First-principles data

Formula & Space group & System & Theory & Remark & Result \\
\hline
MgMoF$_6$ & C2/m & - & r2SCAN+D3(BJ)+SOC & - & largest single-site spin moment (m$_{max}$) 1.725 Bohr magnetons; maximum absolute local orbital moment 0.070 Bohr magnetons \\
Cs2PtCl2Br2 & Pmm2 & Te substituting for Br, 1 in 8 & DFT (r2SCAN) & - & calculated largest spacing between adjacent energy levels near the Fermi level 0.947 eV; calculated energy gap between occupied and unoccupied states 0.444 eV \\
Al3InO4 & Amm2 & - & DFT-PBEsol & - & calculated E$_{gap}$ 2.1 eV \\
La3NTe3 & C2/m & O substituting for N, 1 in 4 & MACE-MPA-0 (machine-learned potential) & - & energy of substitution -3.2 eV \\
CaMg$_5$Ga$_2$ & Immm & (010) surface plane, thickness t = 12.6 Å & DFT-PBEsol & doubtful & D(E) averaged from about 0.2 eV below to about 0.2 eV above E$_F$ 0.433 states/eV per atom \\
SrSnS$_2$ & Pmn2$_1$ & - & hybrid DFT (HSE06) & doubtful: it includes the strain energy of another functional's geometry & E$_{form}$ -1.3 eV/atom \\
LuScPd$_2$ & Immm & - & PET-OMAD-S (machine-learned potential) & - & bulk modulus 107 GPa \\
Rb$_2$WF$_4$Cl$_2$ & C2/m & (010) surface plane, thickness t = 9.2 Å & DFT (r2SCAN) & - & D(E) averaged from about 0.2 eV below to about 0.2 eV above E$_F$ 0.936 states/eV per atom \\
Sr$_2$CaIr & Pnma & (010) surface plane, thickness t = 9.7 Å & DFT-PBEsol & - & D(E) averaged from about 0.2 eV below to about 0.2 eV above E$_F$ 0.383 states/eV per atom \\
ZrNi$_{12}$ & C2/m & - & hybrid DFT (HSE06) & - & D(E) averaged from about 0.4 eV below to about 0.4 eV above E$_F$ 0.325 states/eV per atom; spin polarisation in the vicinity of the Fermi level -10.71 %; largest single-site spin moment (m$_{max}$) 0.838 Bohr magnetons \\
Ga$_2$GeTe & I$\bar{4}$2d & (110) surface plane, thickness t = 16.8 Å & DFT-PBEsol & - & E$_{vac}$ − E$_{VBM}$ 4.6 eV \\
MgNi$_2$In$_4$ & R$\bar{3}$m & (11$\bar{2}$0) surface plane, thickness t = 10.7 Å & hybrid DFT (HSE06) & - & calculated E$_{gap}$ 0.0 eV \\
NiGe & P4/nmm & (001) surface plane, thickness t = 4.8 Å & r2SCAN+rVV10 & - & calculated E$_{gap}$ 0.0 eV \\
LaScRhSi$_2$ & I$\bar{4}$m2 & (100) surface plane, thickness t = 6.2 Å & r2SCAN+SOC & - & surface energy 1.7 J m-2 \\
SrPdAuSi$_2$ & I$\bar{4}$m2 & (100) surface plane, thickness t = 4.3 Å & DFT (r2SCAN) & - & surface energy 0.9 J m-2 \\
Ti5In4Al & P4/mmm & (101) surface, 11.6 Å film & hybrid DFT (HSE06) & - & D(E) averaged from about 0.2 eV below to about 0.2 eV above E$_F$ 0.568 states/eV per atom \\